rhombohedral AsCd₂F₂SbSr₂ (R3m, No. 160)
functional: HSE
complexity factor of the holes in HSE06: 3.5
hole mass in HSE06, in the lightest direction: 0.20 mₑ
least vertical distance from the holes' band to the next, near its edge, in HSE06: 0.40 eV
assured complexity factor of the holes in HSE06: 3.5
assured density-of-states mass of the holes in HSE06: 0.68 mₑ

tetragonal AsCdFSr (P4/nmm, No. 129)
functional: HSE
complexity factor of the holes in HSE06: 3.0
hole mass in HSE06, in the lightest direction: 0.38 mₑ
least vertical distance from the holes' band to the next, near its edge, in HSE06: 0.18 eV
assured complexity factor of the holes in HSE06: 2.7
assured density-of-states mass of the holes in HSE06: 1.06 mₑ